Simulation summary

We ran r2SCAN on a Bi_Y center in cubic Y2O3 (q = -2, 6-fold coordinated Y site, host Y–O bond lengths 2.25–2.33 Å) and found that its QTAIM charge of a single Y atom 4.0 Å away from the defect centre is 2.20 e, its QTAIM charge of a single Y atom 4.1 Å away from the defect centre is 2.20 e and its QTAIM charge of a single Y atom 4.6 Å away from the defect centre is 2.19 e.